We ran r²SCAN+rVV10 on C14H10CuN2O11Sr (space group P-1) and found that its volume per atom is 9.5 Å^3/atom.

We ran r²SCAN on Cu2MnNi9 (space group P4/mmm) and found that its volume per atom is 10.8 Å^3/atom.

When AsMoNi (space group Pnma) is calculated with r²SCAN, the volume per atom is 13.5 Å^3/atom.

We ran r²SCAN on Ir2Ta5Ti (space group P-4m2) and found that its volume per atom is 16.7 Å^3/atom.

When In11La5Ni6 (space group Cmmm) is calculated with r²SCAN, the volume per atom is 22.0 Å^3/atom.

When O4Ra2Th (space group Pbam) is calculated with r²SCAN, the volume per atom is 20.5 Å^3/atom.

We ran r²SCAN on Er2Mn12P7 (space group P-6) and found that its volume per atom is 13.9 Å^3/atom.

We ran r²SCAN on CsCuF6Rh (space group Imma) and found that its volume per atom is 15.7 Å^3/atom.